Task: estimate the r2SCAN result for the C_i-C_i complex in cubic diamond (C) (C1 geometry, q = 0) (remark: the defect has a further local mode, which wasn't calculated).
Answer: bond length C-C (the shortest at the defect) 1.284 Å, bond length C-C (the 4th shortest at the defect) 1.377 Å and net spin moment 0 μB